r²SCAN-L gives NbLuSe₄ (C2/c, no. 15) (remark: doubtful: it includes the strain energy of another functional's geometry) a formation energy of -1.17 eV per atom. DFT-PBEsol predicts that Ca2N2S (C2/c) has a formation energy of -1.21 eV per atom. DFT (LDA) gives Hf₂Si (P6̄2m, no. 189) a formation energy of -0.72 eV per atom. Experiment gives Hf2Si (I4/mcm) a formation enthalpy of -190 kJ/mol (298 K). optPBE-vdW predicts that CoRhH6 (R-3) (remark: doubtful: it includes the strain energy of another functional's geometry) has a formation energy of 0.25 eV per atom. r²SCAN+D3(BJ) predicts that Li₂TeCl₆ (P3̄1c, no. 163) has a formation energy of -1.37 eV per atom. rVV10 predicts that SnSHCl (R3m, no. 160) has a formation energy of -0.06 eV per atom. MACE-MPA-0 (machine-learned potential) gives CuPdPtCo (F4̄3m, no. 216) a formation energy of -0.01 eV per atom. AM05 predicts that ZrGe₃ (Cmcm, no. 63) (remark: doubtful: it includes the strain energy of another functional's geometry) has a formation energy of -0.46 eV per atom.